{"formula": "cubic Sr2TiAlO6 (strontium titanium aluminum oxide)", "sg": "Fm-3m, cubic", "case": "neutral v_{Sr} defect, periodic cell with 40 atoms", "xc": "DFT-r2SCAN", "density of states within about 0.4 eV of the Fermi level [states/eV per atom]": 0.631}